Simulation summary

MoPtNi2 [I4/mmm] by DFT-r2SCAN → formation energy -0.11 eV/atom
VTaCN [P-6m2] by DFT-PBEsol → density of states within about 0.2 eV of the Fermi level 0.521 states/eV per atom, mean Fermi velocity 4.606 10⁵ m/s, shear modulus (Hill average) 104.4 GPa, Young's modulus (Hill average) 278.0 GPa, elastic constant C11 395.8 GPa, elastic constant C12 294.1 GPa
Sc2InAlN4 [R-3m] by PET-MAD-S 1.6 (machine-learned potential) → formation energy -1.40 eV/atom
CaMg2Te3 [P-3m1] by DFT-PBEsol → calculated smallest direct gap 1.779 eV
beta-cristobalite SiO2 [I-42d], +1.2% shear strain between [110] and [001] by MS2 → energy relative to the unstrained cell 0.166 meV/atom, shear stress 0.284 GPa
Ba3Hf2SnO9 [P-3m1] by PET-OMAD-S (machine-learned potential) (remark: without LO-TO splitting) → highest zone-center phonon 774 cm-1
Y2PdAl6 [P-3m1] by HISS → density of states within about 0.2 eV of the Fermi level 0.358 states/eV per atom
HgCd5S2Te4 [P3m1] by PET-MAD-S 1.6 (machine-learned potential) → shear modulus (Hill average) 12.39 GPa, Young's modulus (Hill average) 33.89 GPa, elastic constant C11 60.41 GPa, elastic constant C12 34.79 GPa, elastic constant C13 30.42 GPa, elastic constant C33 73.67 GPa